Simulation summary

Formula, System, Method, Remark, Result
interstitial H in non-crystalline In-Zn oxide of metal ratio In:Zn = 1:2, "sample #7, 156 atoms", DD-PBE0 + transition-state theory with r²SCAN prefactors, "a learned potential made the glass; the activation energy is too high, to judge by measurements; corrected for the glass's own relaxation", "log10 of the defect's diffusivity in cm²/s (charge +1, at 100 °C) -15.4; log10 of the defect's diffusivity in cm²/s (charge +1, at 200 °C) -12.5; log10 of the defect's diffusivity in cm²/s (charge +1, at 300 °C) -10.6; log10 of the defect's diffusivity in cm²/s (charge +1, at 400 °C) -9.2"
hydrogen interstitial (H_i) in a-In-Ga-Zn-O with In:Ga:Zn = 1:1:2, "sample #6, 162 atoms", DD-PBE0 + transition-state theory with r²SCAN prefactors, "a learned potential made the glass; the activation energy is too high, to judge by measurements", "log10 of the defect's diffusivity in cm²/s (charge +1, at 100 °C) -16.9; log10 of the defect's diffusivity in cm²/s (charge +1, at 200 °C) -13.7; log10 of the defect's diffusivity in cm²/s (charge +1, at 300 °C) -11.6; log10 of the defect's diffusivity in cm²/s (charge +1, at 400 °C) -10.1"
interstitial H in non-crystalline Ga-Zn oxide of metal ratio Ga:Zn = 1:2, "sample #3, 156 atoms", DD-PBE0 + transition-state theory with r²SCAN prefactors, "a learned potential made the glass; the activation energy is too high, to judge by measurements", "log10 of the defect's diffusivity in cm²/s (at 100 °C, Fermi level at the conduction band minimum, with trapping at charge -1) -19.7; log10 of the defect's diffusivity in cm²/s (at 200 °C, Fermi level at the conduction band minimum, with trapping at charge -1) -15.8"
hydrogen interstitial (H_i) in a-In-Ga-Zn-O with In:Ga:Zn = 1:2:1, "sample #6, 171 atoms", HISS + transition-state theory with r²SCAN prefactors, "a learned potential made the glass; the activation energy is too high, to judge by measurements", "log10 of the defect's diffusivity in cm²/s (at 200 °C, Fermi level at the conduction band minimum, with trapping at charge -1) -12.9"
interstitial H in non-crystalline Ga-Zn oxide of metal ratio Ga:Zn = 5:1, "sample #6, 174 atoms", HSE06 (relaxed in HSE06) + transition-state theory with r²SCAN prefactors, "a learned potential made the glass; the activation energy is too high, to judge by measurements", "log10 of the defect's diffusivity in cm²/s (at 100 °C, Fermi level at the conduction band minimum, with trapping at charge -1) -24.3; log10 of the defect's diffusivity in cm²/s (at 200 °C, Fermi level at the conduction band minimum, with trapping at charge -1) -19.4; log10 of the defect's diffusivity in cm²/s (at 300 °C, Fermi level at the conduction band minimum, with trapping at charge -1) -16.1"
interstitial H in non-crystalline In-Ga oxide of metal ratio In:Ga = 1:5, "sample #3, 180 atoms", HISS + transition-state theory with r²SCAN prefactors, "a learned potential made the glass; the activation energy is too high, to judge by measurements", "log10 of the defect's diffusivity in cm²/s (charge +1, at 100 °C) -22.6; log10 of the defect's diffusivity in cm²/s (charge +1, at 200 °C) -18.1; log10 of the defect's diffusivity in cm²/s (charge +1, at 300 °C) -15.2; log10 of the defect's diffusivity in cm²/s (charge +1, at 400 °C) -13.1"
"H_int in a-InGaSnZnO, In:Ga:Sn:Zn = 2:1:1:2", "sample #3, 145 atoms", DD-PBE0 + transition-state theory with r²SCAN prefactors, "a learned potential made the glass; the activation energy is too high, to judge by measurements on In-Ga-Zn oxides", "log10 of the defect's diffusivity in cm²/s (charge +1, at 100 °C) -14.9; log10 of the defect's diffusivity in cm²/s (charge +1, at 200 °C) -12.1; log10 of the defect's diffusivity in cm²/s (charge +1, at 300 °C) -10.3; log10 of the defect's diffusivity in cm²/s (charge +1, at 400 °C) -9.0"
V_O in amorphous In-Ga-Zn-O (In:Ga:Zn = 1:3:2 at. ratio), "sample #1, 168 atoms", r²SCAN + transition-state theory, a learned potential made the glass; not checked against measurements; corrected for the glass's own relaxation, "log10 of the defect's diffusivity in cm²/s (charge +2, at 100 °C) -20.4; log10 of the defect's diffusivity in cm²/s (charge +2, at 200 °C) -16.4; log10 of the defect's diffusivity in cm²/s (charge +2, at 300 °C) -13.9"
interstitial H in amorphous In-W oxide (In:W = 5:1), 165-atom sample no. 4, r²SCAN + transition-state theory, "a learned potential made the glass; the activation energy is too high, to judge by measurements on In-Ga-Zn oxides", "log10 of the defect's diffusivity in cm²/s (at 100 °C, Fermi level at the conduction band minimum, with trapping at charge -1) -18.1; log10 of the defect's diffusivity in cm²/s (at 200 °C, Fermi level at the conduction band minimum, with trapping at charge -1) -14.7; log10 of the defect's diffusivity in cm²/s (at 300 °C, Fermi level at the conduction band minimum, with trapping at charge -1) -12.5; log10 of the defect's diffusivity in cm²/s (at 400 °C, Fermi level at the conduction band minimum, with trapping at charge -1) -10.9"
hydrogen interstitial (H_i) in a-In-Ga-Zn-O with In:Ga:Zn = 4:1:1, "sample #7, 174 atoms", r²SCAN + transition-state theory, "a learned potential made the glass; the activation energy is too high, to judge by measurements; corrected for the glass's own relaxation", "log10 of the defect's diffusivity in cm²/s (charge +1, at 100 °C) -13.4; log10 of the defect's diffusivity in cm²/s (charge +1, at 200 °C) -11.2; log10 of the defect's diffusivity in cm²/s (charge +1, at 300 °C) -9.7; log10 of the defect's diffusivity in cm²/s (charge +1, at 400 °C) -8.7"
"hydrogen interstitial (H_i) in low-density amorphous InGaZnO4, density 5.24 g/cc", "sample #5, 168 atoms", r²SCAN + transition-state theory, "a learned potential made the glass; the activation energy is too high, to judge by measurements", "log10 of the defect's diffusivity in cm²/s (charge +1, at 100 °C) -14.7; log10 of the defect's diffusivity in cm²/s (charge +1, at 200 °C) -11.9; log10 of the defect's diffusivity in cm²/s (charge +1, at 300 °C) -10.2; log10 of the defect's diffusivity in cm²/s (charge +1, at 400 °C) -9.0"
interstitial H in non-crystalline Sn-Zn oxide of metal ratio Sn:Zn = 1:2, "sample #6, 154 atoms", HSE06 (relaxed in HSE06) + transition-state theory with r²SCAN prefactors, "a learned potential made the glass; the activation energy is too high, to judge by measurements on In-Ga-Zn oxides; the highest saddle's energy is only estimated", "log10 of the defect's diffusivity in cm²/s (charge +1, at 100 °C) -16.8; log10 of the defect's diffusivity in cm²/s (charge +1, at 200 °C) -13.5; log10 of the defect's diffusivity in cm²/s (charge +1, at 300 °C) -11.3; log10 of the defect's diffusivity in cm²/s (charge +1, at 400 °C) -9.8"
interstitial H in amorphous In-Ga-Zn oxide (In:Ga:Zn = 1:3:6), 154-atom sample no. 1, HSE06 + transition-state theory with r²SCAN prefactors, "a learned potential made the glass; the activation energy is too high, to judge by measurements", "log10 of the defect's diffusivity in cm²/s (at 100 °C, Fermi level at the conduction band minimum, with trapping at charge -1) -16.6; log10 of the defect's diffusivity in cm²/s (at 200 °C, Fermi level at the conduction band minimum, with trapping at charge -1) -13.4; log10 of the defect's diffusivity in cm²/s (at 300 °C, Fermi level at the conduction band minimum, with trapping at charge -1) -11.4; log10 of the defect's diffusivity in cm²/s (at 400 °C, Fermi level at the conduction band minimum, with trapping at charge -1) -9.9"
hydrogen interstitial (H_i) in a-In-W-Zn-O with In:W:Zn = 3:1:2, "sample #1, 155 atoms", HSE06 + transition-state theory with r²SCAN prefactors, "a learned potential made the glass; the activation energy is too high, to judge by measurements on In-Ga-Zn oxides", "log10 of the defect's diffusivity in cm²/s (charge +1, at 100 °C) -15.5; log10 of the defect's diffusivity in cm²/s (charge +1, at 200 °C) -12.6; log10 of the defect's diffusivity in cm²/s (charge +1, at 300 °C) -10.7; log10 of the defect's diffusivity in cm²/s (charge +1, at 400 °C) -9.5"
hydrogen interstitial (H_i) in a-In-Ga-Mg-O with In:Ga:Mg = 1:1:1, "sample #2, 154 atoms", r²SCAN + transition-state theory, "a learned potential made the glass; the activation energy is too high, to judge by measurements on In-Ga-Zn oxides", "log10 of the defect's diffusivity in cm²/s (at 100 °C, Fermi level at the conduction band minimum, with trapping at charge -1) -15.5; log10 of the defect's diffusivity in cm²/s (at 200 °C, Fermi level at the conduction band minimum, with trapping at charge -1) -13.0; log10 of the defect's diffusivity in cm²/s (at 300 °C, Fermi level at the conduction band minimum, with trapping at charge -1) -11.3; log10 of the defect's diffusivity in cm²/s (at 400 °C, Fermi level at the conduction band minimum, with trapping at charge -1) -10.1"
interstitial H in non-crystalline Ga-Zn oxide of metal ratio Ga:Zn = 1:1, "sample #7, 162 atoms", HISS + transition-state theory with r²SCAN prefactors, "a learned potential made the glass; the activation energy is too high, to judge by measurements", "log10 of the defect's diffusivity in cm²/s (charge +1, at 100 °C) -18.0; log10 of the defect's diffusivity in cm²/s (charge +1, at 200 °C) -14.6; log10 of the defect's diffusivity in cm²/s (charge +1, at 300 °C) -12.4; log10 of the defect's diffusivity in cm²/s (charge +1, at 400 °C) -10.9"
interstitial H in non-crystalline In-Hf oxide of metal ratio In:Hf = 5:1, "sample #6, 155 atoms", HISS + transition-state theory with r²SCAN prefactors, "a learned potential made the glass; the activation energy is too high, to judge by measurements on In-Ga-Zn oxides", "log10 of the defect's diffusivity in cm²/s (charge +1, at 100 °C) -23.7; log10 of the defect's diffusivity in cm²/s (charge +1, at 200 °C) -18.8; log10 of the defect's diffusivity in cm²/s (charge +1, at 300 °C) -15.5; log10 of the defect's diffusivity in cm²/s (charge +1, at 400 °C) -13.2"
hydrogen interstitial (H_i) in a-In-Ga-Zn-O with In:Ga:Zn = 2:1:3, "sample #3, 162 atoms", HISS + transition-state theory with r²SCAN prefactors, "a learned potential made the glass; the activation energy is too high, to judge by measurements", "log10 of the defect's diffusivity in cm²/s (charge +1, at 100 °C) -19.0; log10 of the defect's diffusivity in cm²/s (charge +1, at 200 °C) -15.2; log10 of the defect's diffusivity in cm²/s (charge +1, at 300 °C) -12.7; log10 of the defect's diffusivity in cm²/s (charge +1, at 400 °C) -10.9"
interstitial H in amorphous Ga2O3, 180-atom sample no. 5, DD-PBE0 + transition-state theory with r²SCAN prefactors, "a learned potential made the glass; the activation energy is too high, to judge by measurements", "log10 of the defect's diffusivity in cm²/s (at 100 °C, Fermi level at the conduction band minimum, with trapping at charge -1) -38.6; log10 of the defect's diffusivity in cm²/s (at 200 °C, Fermi level at the conduction band minimum, with trapping at charge -1) -30.6; log10 of the defect's diffusivity in cm²/s (at 300 °C, Fermi level at the conduction band minimum, with trapping at charge -1) -25.5; log10 of the defect's diffusivity in cm²/s (at 400 °C, Fermi level at the conduction band minimum, with trapping at charge -1) -21.9"
hydrogen interstitial (H_i) in a-In-Ga-Zn-O with In:Ga:Zn = 2:1:1, "sample #3, 171 atoms", HSE06 + transition-state theory with r²SCAN prefactors, "a learned potential made the glass; the activation energy is too high, to judge by measurements", "log10 of the defect's diffusivity in cm²/s (charge +1, at 100 °C) -17.8; log10 of the defect's diffusivity in cm²/s (charge +1, at 200 °C) -14.1; log10 of the defect's diffusivity in cm²/s (charge +1, at 300 °C) -11.8; log10 of the defect's diffusivity in cm²/s (charge +1, at 400 °C) -10.2"
interstitial H in non-crystalline In-Mg oxide of metal ratio In:Mg = 5:1, "sample #1, 145 atoms", DD-PBE0 + transition-state theory with r²SCAN prefactors, "a learned potential made the glass; the activation energy is too high, to judge by measurements on In-Ga-Zn oxides", "log10 of the defect's diffusivity in cm²/s (charge +1, at 100 °C) -19.2; log10 of the defect's diffusivity in cm²/s (charge +1, at 200 °C) -15.6; log10 of the defect's diffusivity in cm²/s (charge +1, at 300 °C) -13.3; log10 of the defect's diffusivity in cm²/s (charge +1, at 400 °C) -11.7"
hydrogen interstitial (H_i) in a-In-Ga-Zn-O with In:Ga:Zn = 3:1:1, "sample #6, 168 atoms", r²SCAN + transition-state theory, "a learned potential made the glass; the activation energy is too high, to judge by measurements", "log10 of the defect's diffusivity in cm²/s (charge +1, at 100 °C) -20.6; log10 of the defect's diffusivity in cm²/s (charge +1, at 200 °C) -16.8; log10 of the defect's diffusivity in cm²/s (charge +1, at 300 °C) -14.3; log10 of the defect's diffusivity in cm²/s (charge +1, at 400 °C) -12.5"